diffusion of the N vacancy along the Σ13 (31-40) twin boundary in WC-type TaN by RPBE (remark: not checked against measurements) => segregation energy relative to the same defect in bulk TaN (negative = favourable) -2.32 eV